[HSE06 hybrid DFT] SnGeSi6 [Pm], +1.5% uniaxial strain along [010], other dimensions held (remark: doubtful: the step to a band edge, which was taken from another method's bands, may not hold here): calculated band gap = 0.9 eV